Crystal, Symmetry, Case, Functional, Remark, Result
Ag₃Cu₂, P4/mmm, -, vdW-DF2, -, "near-Fermi-level density of states (DOS, window half-width ≈ 0.4 eV) 0.282 states/eV per atom"
Rb₃CoH₆, Fm3̄m, -, MACE-MPA-0 (machine-learned potential), without LO-TO splitting, top zone-centre optical mode 1823 cm-1
Ta₈Ir, I4/mmm, "(110)-oriented surface, 20.5 Å slab", DFT (PBEsol), -, "near-Fermi-level density of states (DOS, window half-width ≈ 0.2 eV) 0.933 states/eV per atom"
BaMgGa₃, -, "(100) thin film, ~14 Å thick, outermost Ga replaced by Al", DFT (PBEsol), -, average nearest-neighbor distance ⟨dNN⟩ 2.811 Å; distance between the outermost atomic planes 11.71 Å; substituent–host nearest-neighbor distance in the film 2.616 Å
L12 CrPt₃, -, "Cr-site Ru, 1-in-8 replacement", PBEsol+DMFT, -, maximum PM-phase persistent d-shell moment 3.664 μ_B; largest unscreened (instantaneous) d-shell local moment 3.873 μ_B
IrNiCu2Al4, Cmm2, "neutral Ir vacancy, 32-atom cell", DFT (PBEsol), -, "near-Fermi-level density of states (DOS, window half-width ≈ 0.4 eV) 0.309 states/eV per atom"
MnNiSTe, R3m, -, r2SCAN+rVV10, -, "near-Fermi-level density of states (DOS, window half-width ≈ 0.2 eV) 0.440 states/eV per atom; mean Fermi velocity ⟨vF⟩ 4.218 10⁵ m/s; spin polarization P close to the Fermi level 33.09 %; largest local magnetic moment (spin contribution) 4.096 μ_B"
Sb₆Se₂Te₇, Cm, "neutral antisite Te on the Se sublattice (6-fold site), cell size N_atoms = 45", r2SCAN+D3(BJ), -, "avg. 1NN radial relaxation around the defect (+ outward, − inward) 0.079 Å; maximum host-atom displacement 0.087 Å"
LaZnSn, P63/mmc, "Hf substituting for La (site 1 of 2), 1 in 12", hybrid DFT (HSE06), -, "near-Fermi-level density of states (DOS, window half-width ≈ 0.4 eV) 0.243 states/eV per atom"
NbWS₃Se, -, "neutral antisite S on the Se sublattice in a sheet, cell size N_atoms = 36", DFT (PBEsol), doubtful, work function 5.87 eV
YMnGe, -, "(001) thin film, thickness: approx. 14 Å, indexing: ordered cell", DFT (LDA), -, work function 3.08 eV
chalcopyrite CuAlSe₂, I4̄2d, "Cu-site Ru, 1-in-8 replacement", AM05, -, net spin magnetic moment per cell 3 μ_B; largest local magnetic moment (spin contribution) 2.017 μ_B
CaRu2C2, I4/mmm, -, DFT (PBEsol), -, c33 132.1 GPa; c44 22.49 GPa; Poisson's ratio (Voigt–Reuss–Hill average) 0.285
FePO₄, P1̄, "neutral vacant O site (site 3 of 4), cell size N_atoms = 36", DFT (r2SCAN), -, calculated largest eigenvalue gap in the neighborhood of the Fermi level 1.277 eV; calculated energy separation between the highest filled and lowest empty states 1.277 eV
SrNi2ZnF8, Cmmm, -, DFT (r2SCAN), doubtful, average electron effective mass 6.23 m_0
MoTe₂, P6̄m2, "neutral antisite Mo on the Te sublattice (site 2 of 4), cell size N_atoms = 48", r2SCAN+rVV10, doubtful, net spin magnetic moment per cell 0.125 μ_B; largest local magnetic moment (spin contribution) 0.070 μ_B
Ca₃MnN₄, Pmn2₁, "Ca-site Na (site 1 of 2), 1-in-12 replacement", PET-OMat-S (machine-learned potential), -, energy of substitution 1.63 eV
ordered Sr₀.₅Ca₀.₅Ni₂Sn, P6̄m2, "Sn-site Sb, 1-in-8 replacement", hybrid DFT (HSE06), -, "near-Fermi-level density of states (DOS, window half-width ≈ 0.4 eV) 0.447 states/eV per atom"
YZnRhGe₂, I4̄m2, "(100)-oriented surface, 6.0 Å slab", hybrid DFT (HSE06), -, calculated VBM–CBM gap 0.00 eV
Fe3Al2, Fdd2, "(010) surface, 12.3 Å film", DFT (PBEsol), "doubtful: the cells may differ in a second way, such as a distortion that only some of them made, so their differences needn't come from the stated change", total magnetic moment per atom 1.18 μ_B/atom
Y₂Cu₆Al, P3̄m1, -, PET-OMat-S (machine-learned potential), -, incompressibility 95 GPa
Hf₂Zr₆ON, Fm3̄m, -, DFT (r2SCAN), -, mass per unit volume 8.280 g/cm³; average nearest-neighbor distance ⟨dNN⟩ 2.451 Å; a-axis lattice constant 9.084 Å; average distance from O to its 6 nearest neighbors 2.284 Å; average distance from N to its 6 nearest neighbors 2.257 Å
ordered In₀.₃₇₅Ga₀.₂₅Al₀.₃₇₅As, Cm, "Al-site B (site 1 of 3), 1-in-9 replacement", DD-RSH-CAM, -, calculated largest eigenvalue gap in the neighborhood of the Fermi level 1.329 eV; calculated energy separation between the highest filled and lowest empty states 1.329 eV
LaNiCu2, R3m, "(11-20) surface, 8.2 Å film", vdW-DF3-opt1, -, work function 3.63 eV